Calculated properties

Task: estimate the B3LYP-D4/C-PCM with 12 explicit outer waters result for aqueous [Ag(S2O3)(H2O)]⁻ (linear, singlet, ligand bound by 1 S; ligand, in any protonation state: thiosulfate).
Answer: dav(Ag–S_ligand) 2.387 Å, ⟨r(Ag–OH2)⟩ 2.192 Å, number of hydrogen bonds accepted from the solute by outer-shell water molecules 2 and number of HOH···solute hydrogen bonds from the outer waters 6